Calculated properties

| Formula | Case | Functional | Average transverse effective charge Z*T of Sc [e] | Average transverse effective charge Z*T of Zr [e] | Average transverse effective charge Z*T of W [e] | Average transverse effective charge Z*T of O [e] |
|---|---|---|---|---|---|---|
| ZrO₂, tetragonal, S.G. P42/nmc, cation sites 12.5% Sc and 6.25% W | fully relaxed, single Zr₂₆Sc₄W₂O₆₄ SQS | r2SCAN+rVV10 | 4.05 | 5.46 | 6.80 | -2.68 |